Compound & Symmetry & Method & Result \\
\hline
cubic Rb$_{2}$Te & - & DFT (r2SCAN) & shear elastic modulus 5.44 GPa; E-modulus 14 GPa \\
Cu$_{2}$S$_{3}$Si & Cmc2$_{1}$ & DFT (r2SCAN) & atomic volume 17 Å³ per atom \\